Calculated properties

PBEsol gives the (110) surface of VWGe4 (P4/mmm) (4.6 Å film) a surface energy of 1.73 J/m². SevenNet-l3i5 (machine-learned potential) predicts that Cu2Co5Ru (#71) has a formation energy of 0.15 eV per atom. r2SCAN+rVV10 predicts that Ni4Ru (#87) has a density of states within about 0.4 eV of the Fermi level of 1.473 states/eV per atom. HISS predicts that the (110) surface of In3As2Sb (Cmc21) (13.0 Å film) has an ionization potential of 5.40 eV. HSE06 gives a (010)-oriented surface of Sr3As2 (tristrontium diarsenide) (#71) (11.9 Å thick) a calculated band gap of 0.79 eV. rVV10 gives a 2D form of BiSb3Se4Te2 (#8) (layer number N = 1) a cleavage energy of 0.42 J/m². MS1 predicts that a neutral Ni-on-Zn antisite defect (next to 1 Ni, 2 Y and 9 Zn) in Zn11NiY (#2) (26-atom supercell, referenced to the pure elements) (remark: doubtful: it includes the strain energy of another functional's geometry) has a formation energy of -0.02 eV. SevenNet-0 (machine-learned potential) gives the (10-10) surface of Fe2Mo (P63/mmc) (4.0 Å film) a surface energy of 2.48 J/m². r2SCAN+D4 predicts that a neutral vacancy on the I sublattice in GaSI (#31) (36-atom simulation cell) has a calculated widest gap near the Fermi level of 1.897 eV and a calculated gap between filled and empty levels of 0.000 eV. OFR2 gives Ag substituting for Cu in CuAlTe2 (I-42d) (1 in 8) (remark: doubtful: it includes the strain energy of another functional's geometry) a substitution energy of 0.09 eV. r2SCAN+D3(BJ) predicts that Ir6MoV (#187) has a density of states within about 0.4 eV of the Fermi level of 0.505 states/eV per atom. MS-B86bl predicts that GaCoRuV (#216) has a calculated band gap of 0.00 eV. AM05 predicts that Ni2Co5Ge4 (#156) has a density of states within about 0.4 eV of the Fermi level of 0.941 states/eV per atom, a spin polarisation near the Fermi level of -29.77 % and a largest spin moment on one atom of 1.349 μB. HSE06 predicts that Tl substituting for In (site 1 of 2) in BaIn2O4 (P21/m) (1 in 8) (remark: doubtful: it includes the strain energy of another functional's geometry) has a substitution energy of 2.58 eV. r²SCAN predicts that IrLa6Te2 (#157) has a lattice constant a of 8.851 Å and a lattice constant c of 4.098 Å. PBEsol gives the (110) surface of NbRh2Al3 (P4/mmm) (10.4 Å film) a calculated band gap of 0.00 eV. r²SCAN predicts that ZnCo2Sc2 (100) (#71) (7.9 Å thick) has a mean distance to the nearest neighbour of 2.391 Å, a distance between the film's outermost nuclei of 6.025 Å and a shortest distance between two atoms of 2.189 Å. r²SCAN gives Ge5C (#164) a lattice constant a of 3.781 Å and a lattice constant c of 18.60 Å. r²SCAN predicts that a neutral H interstitial in Hg4SeTe3 (Pmn21) (32-atom cell, from the pure elements) (remark: doubtful: it includes the strain energy of another functional's geometry) has a formation energy of 1.14 eV. vdW-DF predicts that Ti replacing Lu in MnLu2Se4 (#141) (1/8 substitution) has a net spin moment of the cell of 21 μB and a largest spin moment on one atom of 4.352 μB. r2SCAN-L gives a neutral vacancy on the Se sublattice (site 6 of 6) in Cd2MgSe3 (#8) (24-atom supercell, referenced to the pure elements) (remark: doubtful: it includes the strain energy of another functional's geometry) a formation energy of 2.90 eV. PBEsol gives Zn3SSe2 (#9) a formation energy of -0.72 eV per atom. r2SCAN+SOC predicts that a neutral Hf vacancy (site 1 of 2) in Hf4Ta2Al3C3 (C2/c) (24-atom cell) has a density of states within about 0.4 eV of the Fermi level of 0.385 states/eV per atom. r²SCAN predicts that Ga replacing Mg in Cu2MgBa (#166) (1/8 substitution) has a density of states within about 0.4 eV of the Fermi level of 0.519 states/eV per atom.